r2SCAN run on (110)-oriented SnAg2Mg surface (space group Fm-3m) finished: work function φ = 4.21 eV
r2SCAN run on CaCo4 (space group I4/mmm), (112) surface finished: work function φ = 3.84 eV